{"compound": "SnO2 glass", "system": "one triplet O2 molecule, lowest-energy site in one cell, centered 2.67 Å from the nearest atom of the pristine glass, shortest O–O contact 2.63 Å", "method": "r2SCAN+rVV10", "remark": "not checked against measurements; a learned potential made the glass; the search can miss sites where the gas takes an electron or reacts", "E(host + dissolved gas) − E(host) − E(free gas) [eV]": -0.18, "zero-point vibrational energy (ZPVE) correction to the solution energy [eV]": 0.04}
{"compound": "Al(CH3)Cl(a) → AlCl(a) + CH3(a) at the Al-terminated NiAl(100) surface", "method": "r2SCAN+rVV10//rev-vdW-DF2", "remark": "the same calculation in rev-vdW-DF2 missed its lab check", "Ea from the adsorbed reactant [eV]": 0.46}
{"compound": "water-solvated [Cd(C2H3O2)2(H2O)3] complex", "system": "pentagonal bipyramidal, singlet, ligand bound by 4 carboxyl O; ligand, in any protonation state: acetate", "method": "ωB97M-V/SMD//B3LYP-D4 with 12 explicit outer waters", "total IAO charge on the outer water molecules [e]": 0.01}
{"compound": "alpha-Al2O3", "space_group": "R-3c", "system": "Re on Al's site, net spin 1 μB at charge -1 and 0 μB at charge -2", "method": "DD-r2SCAN", "total mass-weighted distortion ΔQ (-1/-2) [amu^½ Å]": 1.53, "largest single-atom relaxation between charge states -1 and -2 [angstrom]": 0.12}
{"compound": "ordered Mg0.75Cd0.25Te", "space_group": "P-43m, No. 215", "system": "substitutional Fe impurity at the Mg site, ordered alloy", "method": "HSE06", "shortest Fe–Te separation, defect charge 0 [angstrom]": 2.71, "magnitude of the Fe displacement from its lattice site for defect charge 0 [angstrom]": 0.01, "shortest Fe–Te separation, defect charge -1 [angstrom]": 2.68, "magnitude of the Fe displacement from its lattice site for defect charge -1 [angstrom]": 0.01}
{"compound": "SiO2/Si3N4 stack", "system": "Si atom (bonded to 4 O at 1.62 to 1.64 Å; 2.8 Å from the defect's centre; 3.7 Å into the amorphous SiO2 from the other interface) at an O vacancy (charge +2; 5.1 Å into the amorphous SiO2 from the interface) in a stack", "method": "HSE06 ΔSCF", "remark": "atoms' shifts narrowly missed their lab check; one small model of the interface; the frozen core made Si's shifts 12% too large in test molecules", "EB(Si 2p, with defect) − EB(Si 2p, same atom without defect) [eV]": 1.17}
{"compound": "first transition state in the aqueous cleavage of the Si-O bond of Si(CH3)(OH)2-OH (a cluster model of a low-k organosilicate) by acid hydrolysis with H3O⁺", "system": "3 further explicit waters, etchant at 1 mol/L, associative path; at this point: Si-O forms and H transfer", "method": "ωB97M-V/SMD//B3LYP-D4", "bond order (Wiberg) of the Si–O linkage to the departing fragment": 0.52, "q_IAO(central Si) [e]": 1.81, "partial charge on the leaving oxygen from intrinsic atomic orbital analysis [e]": -0.74, "Si-O WBO (bond being formed)": 0.22}
{"compound": "ordered AlSb0.125As0.875", "space_group": "F-43m, No. 216", "system": "substitutional Se impurity at the As site, ordered alloy, site 24g, 4 × Al at ⟨d⟩ = 2.47 Å, μi = μi(elemental) for every species", "method": "rev-vdW-DF2 with HSE06 band edges", "remark": "not checked against measurements", "midgap formation energy [eV]": -0.34, "equilibrium charge state for a mid-gap Fermi level [e]": 1}
{"compound": "Sb on Si's site near the interface of pseudomorphic Si0.75Ge0.25 on Si(001)", "system": "2.1 Å into the Si0.75Ge0.25 from interface 1, at a site bonded to 4 Si, Fermi level at the VBM of Si0.75Ge0.25, against rhombohedral Sb and Si", "method": "HSE06", "remark": "one site in one model; not checked against measurements", "formation energy of the defect with charge q = +1 [eV]": 0.33}
{"compound": "substrate-free Hf0.5Zr0.5O2 film 6 cation layers thick, cut parallel to the (001) plane of the monoclinic P21/c crystal", "system": "alternating Hf and Zr planes, 3 H2O adsorbed per 27 Å² cell on each surface", "method": "one-shot HSE06 on r2SCAN+rVV10 orbitals and geometries", "remark": "this method missed its lab check; some molecules are loosely bound and turn easily; sensitive to the arrangement of H; the k-mesh can miss a band edge", "E_vac − E_VBM(bulk) on the side with the higher vacuum level [eV]": 7.85}
{"compound": "a 4-layer stack of GaS in AbbA BccB CbbC BccB stacking", "system": "sites lettered from the bottom, anions in capitals", "method": "LDA", "remark": "not checked against measurements; the LDA lacks long-range dispersion", "areal binding energy per interlayer interface [meV/Å²]": 8.46}
{"compound": "amorphous ternary oxide containing indium and zinc in a mole ratio of 1 to 2", "system": "Zn atom (bonded to 4 O; 3.30 Å from the defect) at interstitial H (charge -1; as H on metal; nearest metals Zn at 1.6 Å, Zn at 1.8 Å, Zn at 2.5 Å, In at 2.9 Å and Zn at 3.3 Å)", "method": "r2SCAN", "remark": "not checked against measurements; a learned potential made the glass; usually not the lowest form at this charge; without the cell's charged background, about 0.2 eV higher per unit of positive charge; with the core hole its sign may differ", "initial-state Zn 1s core-level binding energy shift relative to the Zn average in the defect-free film [eV]": -0.06, "change in the atom's initial-state Zn 1s binding energy on introducing the defect [eV]": 0.07}
{"compound": "a-SiO2 terminated by OH at an areal density of 4.1 nm⁻²", "system": "band of the Si-O stretch of OH bonded to Si (the lower in wavenumber of 2 such; one mode per cell) at the reacting site before the step O-H* + O-Hf(NEtMe)3* → (O)2Hf(NEtMe)2* + HNEtMe (earlier: Hf(NEtMe)4 binds at O-H and loses NEtMe as HNEtMe), lateral cell size 1.5 nm²", "method": "rev-vdW-DF2", "remark": "such values missed their lab check in r2SCAN+rVV10; one small patch, and a learned potential made the glass; less sure, as it couples to atoms that were held", "vibrational frequency in the harmonic approximation [cm⁻¹]": 884}
{"compound": "a-InGaZnO (In:Ga:Zn = 2:1:2)", "system": "O atom (neighbours Zn at 1.86 Å (which has 4 O), Zn at 1.95 Å (4 O), In at 2.02 Å (5 O); 2.81 Å from the defect) at an O vacancy holding one H (charge -1; as H on metal; the missing O was bonded to 1 Ga and 3 Zn; nearest metals Zn at 1.7 Å, Ga at 2.1 Å, Zn at 2.5 Å, Zn at 2.8 Å and In at 2.8 Å)", "method": "HSE06 ΔSCF on r2SCAN geometries", "remark": "not checked against measurements; a learned potential made the glass; it may ionize in a larger cell; metals trap two of the electrons, and in HSE06 such forms are almost never as stable as charge +1; without the cell's charged background, about 0.2 eV higher per unit of positive charge", "O 1s XPS binding energy shift vs. the mean over O atoms in the defect-free film [eV]": -0.24}
{"compound": "surface reaction HCHO(ad) → HCO(ad) + H(ad) on ethylbenzene-modified Ru(0001) (1.3 molecules nm⁻²)", "system": "1.59 nm² cell, PhEt: ethylbenzene", "method": "harmonic transition-state theory on rev-vdW-DF2", "remark": "this method missed its lab check on clean surfaces' barriers; any barrier to entering the layer is left out", "log10 of the probability of reaction per impinging gas molecule at 300 °C, provided the layer does not block it": 0.0}
{"compound": "ordered AlSb0.75As0.25", "space_group": "P-43m, No. 215", "system": "interstitial Ni atom, ordered alloy", "method": "DD-RSH-CAM", "remark": "a lower state may be missing; spin-orbit coupling matters here, and is left out; less sure for a partly filled d or f shell; this method missed its lab check", "double donor level (2+/+) above Ev [eV]": 0.43, "double donor level (2+/+) below Ec [eV]": 1.04}